Calculated properties

Compound	System	Method	Remark	Result
missing O atom near the interface of amorphous HfO2 with amorphous InGaZn4O7	0.6 Å into the amorphous InGaZn4O7 from interface 1, total charge 0, reaction: the O vacancy + H2 → 2 H on its cations	RPBE	one path at one site in one model; the H2 is bound to the site; the reactants have a lower arrangement; not checked against measurements	E_IS relative to neutral site + H2(g) 1.88 eV
the gas-phase reaction Zn(acac)2 + HF → ZnF(acac) + Hacac	acac: acetylacetonato	transition-state theory on ωB97M-V//PBE0-D3(BJ)	not checked against measurements; the saddle lies below the separated products; the barrier from the reactants' complex may be much higher	decadic logarithm of the rate per molecule (s⁻¹) at T = 200 °C with 100 Pa of the co-reactant 2.5; decadic logarithm of the rate per molecule (s⁻¹) at T = 300 °C with 100 Pa of the co-reactant 2.6; decadic logarithm of the rate per molecule (s⁻¹) at T = 400 °C with 100 Pa of the co-reactant 2.7
cyclo-CH2CH2CH2CH2CH2CH2CH2CH2 adsorbed on Rh(211)	-	RPBE//rev-vdW-DF2	the same calculation in rev-vdW-DF2 missed its lab check	energy of adsorption (negative = exothermic) 0.45 eV; E_f (vs. CH4(g), H2(g)) 7.25 eV
polar orthorhombic (Pca21) HfO2 with Pr on 6.25% of the cation sites and compensating vacancies on 1.56% of the O sites	fully relaxed (zero stress), one Hf30Pr2O63 SQS realization, single ferroelectric domain, Voigt axes 1 ∥ long lattice vector and 3 ∥ P counted from fluorite	PBEsol	not checked against measurements	stress-form piezoelectric constant (e33) -1.43 C/m2; stress-form piezoelectric constant (e31) -1.51 C/m2; stress-form piezoelectric constant (e32) -1.46 C/m2; stress-form piezoelectric constant (e15) -0.26 C/m2; stress-form piezoelectric constant (e24) 0.63 C/m2